Computed values

PET-MAD-S 1.6 (machine-learned potential) run on W5GeSi9 (space group Fmm2) finished: formation energy from the elements = -0.26 eV atom⁻¹
SevenNet-0 (machine-learned potential) run on NbCo2Ni (space group P4/mmm) finished: formation energy from the elements = -0.18 eV atom⁻¹
DFT-PBE run on rhombohedral TaNb3C4 (space group R-3m) (remark: doubtful: it includes the strain energy of another functional's geometry) finished: formation energy from the elements = -0.64 eV atom⁻¹
PET-OMat-S (machine-learned potential) run on trigonal GaAl5Sb3As3 (space group P3m1) finished: formation energy from the elements = -0.26 eV atom⁻¹
PET-OMAD-S (machine-learned potential) run on monoclinic ScAlN2 (space group C2/m) finished: formation energy from the elements = -1.61 eV atom⁻¹
DFT-PBEsol run on tetragonal Ba2ZrPbO6 (space group P4/mmm) finished: formation energy from the elements = -2.58 eV atom⁻¹
MACE-MPA-0 (machine-learned potential) run on tetragonal HfZrSi2O8 (space group P-4m2) finished: formation energy from the elements = -2.75 eV atom⁻¹
SevenNet-l3i5 (machine-learned potential) run on trigonal Cs3As5O9 (space group P31m) finished: formation energy from the elements = -1.46 eV atom⁻¹